DFT results

compound & symmetry & case & method & remark & result \\
\hline
NbMoN$_{2}$ & P-6m2 & - & PW91 & - & mean density of states in a window of roughly ±0.2 eV centred on E$_{F}$ 0.450 states/eV per atom; average Fermi velocity 3.972 10⁵ m/s \\
Ir2Au2Ga3Si3 & Pm & - & r2SCAN & - & mean density of states in a window of roughly ±0.2 eV centred on E$_{F}$ 0.217 states/eV per atom \\
AuCu3-type LaBi$_{3}$ & - & - & PBE & - & mean density of states in a window of roughly ±0.2 eV centred on E$_{F}$ 0.585 states/eV per atom \\
WC & P63mc & +3.6% biaxial strain in the (0001) plane & LDA (VWN) & - & mean density of states in a window of roughly ±0.2 eV centred on E$_{F}$ 0.433 states/eV per atom \\
MnFePd$_{2}$ & I-4m2 & - & PBEsol & - & mean density of states in a window of roughly ±0.2 eV centred on E$_{F}$ 0.709 states/eV per atom; average Fermi velocity 2.937 10⁵ m/s; spin polarisation of the electronic states near the Fermi level 51.46 %; maximum local spin moment 3.459 μ_B \\
osbornite (titanium mononitride) & - & +2% equibiaxial strain in (110) & r2SCAN & - & mean density of states in a window of roughly ±0.2 eV centred on E$_{F}$ 0.413 states/eV per atom; average Fermi velocity 7.158 10⁵ m/s \\
PdPb$_{2}$ & I4/mcm & - & PBE & - & mean density of states in a window of roughly ±0.2 eV centred on E$_{F}$ 0.516 states/eV per atom \\
platinum ditelluride & P-3m1 & - & LDA & - & mean density of states in a window of roughly ±0.2 eV centred on E$_{F}$ 0.429 states/eV per atom \\
Au$_{8}$S & Immm & - & rev-vdW-DF2 & - & mean density of states in a window of roughly ±0.2 eV centred on E$_{F}$ 0.336 states/eV per atom \\
Cu$_{2}$OSe & P-4m2 & - & PBE & - & mean density of states in a window of roughly ±0.2 eV centred on E$_{F}$ 0.442 states/eV per atom; average Fermi velocity 4.627 10⁵ m/s; G$_{H}$ 9.79 GPa; VRH Young's modulus 28.37 GPa; elastic stiffness coefficient c$_{11}$ 114.9 GPa; elastic stiffness coefficient c$_{12}$ 57.20 GPa \\
divanadium nitride & R-3m & - & PBE & - & mean density of states in a window of roughly ±0.2 eV centred on E$_{F}$ 0.811 states/eV per atom; average Fermi velocity 2.998 10⁵ m/s \\
Mn$_{3}$Fe$_{5}$ & Im-3m & - & PBE & - & mean density of states in a window of roughly ±0.2 eV centred on E$_{F}$ 1.176 states/eV per atom; spin polarisation of the electronic states near the Fermi level 49.40 %; maximum local spin moment 2.096 μ_B \\
bismuth antimonide & Fm-3m & - & r2SCAN & doubtful & mean density of states in a window of roughly ±0.2 eV centred on E$_{F}$ 0.235 states/eV per atom; average Fermi velocity 6.912 10⁵ m/s \\
RuCoPdSi$_{6}$ & Imm2 & - & LAK & - & mean density of states in a window of roughly ±0.2 eV centred on E$_{F}$ 0.186 states/eV per atom \\
Pd$_{3}$AlPb$_{2}$I$_{2}$ & Imm2 & - & rev-vdW-DF2 & - & mean density of states in a window of roughly ±0.2 eV centred on E$_{F}$ 0.331 states/eV per atom \\
LuYZrTa & Pmm2 & -1.5% equibiaxial strain in (001) & PBEsol & - & mean density of states in a window of roughly ±0.2 eV centred on E$_{F}$ 1.044 states/eV per atom; average Fermi velocity 2.515 10⁵ m/s; E$_{strain}$ 5.542 meV atom⁻¹; mean biaxial stress (tension positive) -2.182 GPa \\
TlInSSe & P4/mmm & under an applied pressure of 1 GPa & PBE & - & mean density of states in a window of roughly ±0.2 eV centred on E$_{F}$ 0.484 states/eV per atom; average Fermi velocity 7.419 10⁵ m/s \\
Ge$_{2}$SiC & P-4m2 & +2% (001) biaxial strain, out-of-plane dimension fixed & PBEsol & - & mean density of states in a window of roughly ±0.2 eV centred on E$_{F}$ 0.073 states/eV per atom; E$_{strain}$ 9.318 meV atom⁻¹; mean biaxial stress (tension positive) 4.678 GPa \\
TaSnS$_{4}$ & - & two-dimensional crystal, strained +1% along both in-plane axes & PBE & - & mean density of states in a window of roughly ±0.2 eV centred on E$_{F}$ 0.418 states/eV per atom; E$_{strain}$ 1.589 meV atom⁻¹; average in-plane stress (tensile positive) 0.702 N/m \\
NbW & Pm-3m & - & r2SCAN & - & mean density of states in a window of roughly ±0.2 eV centred on E$_{F}$ 0.603 states/eV per atom; average Fermi velocity 7.951 10⁵ m/s; G$_{H}$ 75.64 GPa; VRH Young's modulus 205.7 GPa; total energy with respect to the Cmmm structure 4.05 meV atom⁻¹ \\
Ti$_{2}$CS MAX phase & - & - & LAK & doubtful & mean density of states in a window of roughly ±0.2 eV centred on E$_{F}$ 0.268 states/eV per atom \\
VNbS$_{4}$ & P-6m2 & -1.2% equibiaxial strain in (0001) & r2SCAN & - & mean density of states in a window of roughly ±0.2 eV centred on E$_{F}$ 0.424 states/eV per atom; spin polarisation of the electronic states near the Fermi level 7.43 %; maximum local spin moment 1.081 μ_B \\
SrPd$_{2}$AsBi & I4mm & in the SrPd$_{2}$AsSb lattice & PBEsol & - & mean density of states in a window of roughly ±0.2 eV centred on E$_{F}$ 0.380 states/eV per atom \\
FeCoNi & P3m1 & +3.6% shear strain between [0001] and [1-100] & PBE & - & mean density of states in a window of roughly ±0.2 eV centred on E$_{F}$ 1.216 states/eV per atom; average Fermi velocity 2.449 10⁵ m/s; spin polarisation of the electronic states near the Fermi level -72.55 %; maximum local spin moment 2.503 μ_B; E$_{strain}$ 0.957 meV atom⁻¹; shear stress σ$_{s}$ 0.676 GPa \\